## cubic AlN (space group F-43m, no. 216), (110) surface, 13.8 Å thick film
DFT (r2SCAN) results
EA: 2.49 eV
expt.: AlN (wurtzite, P63mc): electron affinity = 1.9 eV (298 K)

## SiGeO4 (space group P-421m), (100) surface, 4.4 Å film
DFT (PBE) results
EA: 4.19 eV